First-principles data

Sr₂IrSbN (#123) | r²SCAN+rVV10 | average net Bader charge per Sr atom 1.42 e | average net Bader charge per Ir atom -0.19 e | average net Bader charge per Sb atom -1.36 e | average net Bader charge per N atom -1.29 e
La₄CoPdI₂ (#10) | r²SCAN+rVV10 | average net Bader charge per La atom 1.28 e | average net Bader charge per Co atom -1.77 e | average net Bader charge per Pd atom -1.71 e | average net Bader charge per I atom -0.82 e